1. elementary step SiI3OCH(CH3)2* → CH3CH(CH3)O* + SiI3* over Si/Ti-terminated C54-TiSi2(131) with lattice axes ordered a < b < c: rev-vdW-DF2 (remark: it probably has a faster way to split) O-Si distance in the transition state (breaking bond) 2.44 Å, magnitude of the transition state's imaginary frequency (rigid slab) 201 cm-1, net Bader charge on the adsorbate in the transition state -1.10 e, zero-point correction to the forward barrier -0.03 eV